Simulation summary

α-cristobalite SiO2(101) with 4.9 silicon–hydrogen bonds per nm², one impact of a neutral 25 eV Ar atom, vertical incidence, aimed 0.1 Å from the highest Si, line passing 0.68 Å from an H at z = +1.3 Å and 0.10 Å from an Si at z = 0 (z up from the top), slab 0 K; r2SCAN molecular dynamics (remark: not checked against measurements; one trajectory, not a mean); θ_out of reflected Ar w.r.t. the surface normal 22 degrees; angle between the incoming and outgoing velocity vectors of the reflected argon 158 degrees
Cl-covered Cu(111) (9.1 Cl nm⁻², added to the bare surface), one impact of a neutral 15 eV Ar atom, incident along the surface normal, on a trajectory passing 0.84 Å from the Cl atom 1.6 Å above the top and 0.17 Å from the Cu atom 0.4 Å below the top, substrate at 0 K; r2SCAN molecular dynamics (remark: not checked against measurements; one trajectory, not a mean); θ_out of reflected Ar w.r.t. the surface normal 14 degrees; angle between the incoming and outgoing velocity vectors of the reflected argon 166 degrees